Computed values

| Compound | Symmetry | System | Method | Remark | Result | observed |
|---|---|---|---|---|---|---|
| CrNi6Sb | No. 123 | uniaxial strain ε = -0.8% along [110] | PBEsol | - | mean transverse strain 0.244 % | - |
| V3Te2Se4 | No. 8 | uniaxial strain ε = +1% along [010] | optB88-vdW | - | density of states within about 0.2 eV of the Fermi level 0.562 states/eV per atom | - |
| AuInGeS4 | I-4 | - | HSE06 | - | calculated band gap 2.13 eV | - |
| Pd5AuCu8 | No. 38 | - | SCAN | - | density of states within about 0.4 eV of the Fermi level 0.399 states/eV per atom | - |
| TiFeSi | No. 194 | - | PBEsol | - | formation energy -0.66 eV per atom | - |
| NbSn2S2Se4 | P3m1 | - | SCAN+rVV10 | - | calculated band gap 0.00 eV | - |
| InTe2 | No. 164 | - | PBEsol | - | elastic constant C13 43.48 GPa; elastic constant C33 72.10 GPa; elastic constant C44 18.67 GPa; Poisson's ratio (Hill average) 0.357; longitudinal speed of sound in a polycrystal 3.299 km/s; transverse speed of sound in a polycrystal 1.554 km/s | - |
| Co3PdTe8 | C2/m | +0.8% uniaxial strain along [010] | PBEsol | - | volume 22.2 Å³ per atom | - |
| KRuO3 | No. 221 | - | r2SCAN | doubtful | formation energy -1.31 eV per atom | - |
| rhombohedral boron monosulfide | - | - | HSE06 | - | calculated band gap 2.97 eV | optical gap 3.1 eV (rhombohedral (r-BS), powder, absorption onset at 400 nm, p-type, UV-vis absorption) |
| Ta2MoS4Te2 | No. 156 | - | GAM | doubtful: it includes the strain energy of another functional's geometry | formation energy -0.38 eV per atom | - |
| InIrF6 | R-3 | - | PBEsol | - | volume 13.3 Å³ per atom | - |
| ScNbInC | No. 164 | - | MACE-MPA-0 (machine-learned potential) | - | volume 17.3 Å³ per atom | - |
| LaYFe2CSi2 | No. 8 | uniaxial strain ε = -2.4% along [010] | PBEsol | - | density of states within about 0.2 eV of the Fermi level 0.469 states/eV per atom; energy relative to the unstrained cell 5.388 meV/atom; uniaxial stress, positive in tension -4.318 GPa | - |
| CGa4Br6O | No. 160 | external pressure of 1 GPa | HSE06+D3 | - | lattice constant a 12.55 Å; lattice constant c 7.408 Å; density 3.879 g/cm³; mean distance to the nearest neighbour 2.100 Å; mean distance from the Br site to its first shell of neighbours 2.323 Å | - |
| Zr3PtNiAgAl3 | No. 174 | - | PBEsol | - | volume 17.1 Å³ per atom | - |